formula	case	theory	remark	result
free-standing (101) slab of polar orthorhombic (Pca21) Hf0.5Zr0.5O2 with 8 cation layers	spontaneous polarization along c, Hf and Zr on alternating atomic planes, 2:1 Cl-for-O exchange, 1 O replaced per 37 Å² of each surface	one-shot HSE06 on r2SCAN+rVV10 orbitals and geometries	not checked against measurements; it may have no barrier to the lower form; only metastable; the k-mesh can miss a band edge	electron affinity of the P+ face measured from the bulk EC 2.76 eV; Eea relative to the bulk conduction-band edge (negatively polarised face) 4.56 eV
isolated slab of 6 cation layers cleaved from bulk rutile SnO2 (P42/mnm) along the (100) plane	2×1, N-substituted faces, 1 × (2 N in place of 3 O) on each side per 30 Å² cell	r2SCAN+rVV10	not checked against measurements; the k-mesh can miss a band edge	Eea relative to the bulk conduction-band edge (mean of both sides) 5.17 eV
a free-standing (201) film of 12 cation layers cut from antipolar orthorhombic (Pbca) ZrO2	indexed on a 10.1 × 5.3 × 5.1 Å cell, bare	one-shot HSE06 on r2SCAN+rVV10 orbitals and geometries	not checked against measurements; the k-mesh can miss a band edge	Eea relative to the bulk conduction-band edge (mean of both sides) 1.49 eV
10-cation-layer free-standing (11-20) slab of hexagonal wurtzite ZnO (P63mc)	1 × (O → 2 Cl) per face per cell, cell area 29 Å²	r2SCAN+rVV10	not checked against measurements; the k-mesh can miss a band edge	Eea relative to the bulk conduction-band edge (mean of both sides) 5.34 eV
freestanding (001)-oriented film of θ-phase Al2O3 (C2/m, 4 cation layers thick)	Miller indices referred to a 11.8 × 2.9 × 5.6 Å cell, clean surface	one-shot HSE06 on r2SCAN+rVV10 orbitals and geometries	not checked against measurements; it may have no barrier to the lower form; only metastable; the k-mesh can miss a band edge	EEA from the bulk CB edge on the high-vacuum-level side of the film 4.17 eV; electron affinity from the bulk CBM at the surface with the lower vacuum level 1.79 eV